DFT results

crystal	system	theory	remark	quadrupole coupling C_Q of ¹⁷O [MHz]
low-density a-InGaZnO₄ model with ρ = 4.75 g·cm⁻³	O atom (bonded to 1 In, 1 Ga and 1 Zn; to 1 In, 1 Ga and 2 Zn without the defect; 3.20 Å from the defect) at interstitial H (charge -1; as a hydroxyl; nearest metals In at 2.5 Å, Zn at 2.6 Å, In at 2.8 Å, Zn at 2.8 Å and Zn at 2.8 Å)	LAK on r2SCAN geometries	such values missed their lab check; a learned potential made the glass; metals trap two of the electrons, and in HSE06 such forms are almost never as stable as charge +1; includes a lasting rearrangement of the glass; the sign means little, as η is near 1	-4.63